Compound & Method & 4p-projected electron count per Ge site in the occupied bands & Germanium 4p band centre (filled states only, Fermi level at zero) [eV] \\
\hline
Heusler MnNi$_{2}$Ge & r2SCAN & 3.4 & -4.75 \\